First-principles data

At the PBE0-D3(BJ) level, gaseous Cd(NEtMe)2 shows a Cd-N internuclear separation (center-ligand) of 1.999 angstrom, a q_IAO of the central Cd of 1.28 e and a Bader charge of the central Cd atom of 1.00 e.